transition-state theory on r²SCAN+rVV10 predicts that the reaction [C6H6N]* + RuCpEt(CO)2 → [C6H6N]Ru(C5H5)Et(CO)* + CO (RuCpEt(CO)2 = dicarbonyl(cyclopentadienyl)(ethyl)ruthenium) at a full inhibitor layer of aniline (bound by aniline → C6H6N* + ½ H2; 4.5 per nm²), less one molecule per cell, on bare TiN(100) (1.78 nm² cell, gas at 10 Pa) (remark: not checked against measurements; from a constrained structure, not a true saddle; with estimated vibrations) has a base-10 logarithm of the Arrhenius A factor for reaction from the adsorbed precursor state in s⁻¹ at 250 °C of 13.1 and a base-10 logarithm of the unimolecular rate constant from the adsorbed state in s⁻¹ at 250 °C of -19.6.